Computed values

Au1 Ge2 Zr2 (P4/mbm, No. 127), (1 0 0) slab, 3.4 Å thick film / PET-OMat-S (machine-learned potential) / surface energy 1.29 J/m²
Br1 Cl5 Pt1 Tl2 (I4mm, No. 107) / r²SCAN+rVV10 / computed E$_g$ (direct) 1.610 eV